Computed values

Crystal & Space group & Method & Remark & Formation energy [eV/atom] \\
\hline
EuSrNb4O12 & Amm2 & PBE+U & - & -3.17 \\
CdHgSTe & Pmm2 & MS2 & doubtful: it includes the strain energy of another functional's geometry & -0.29 \\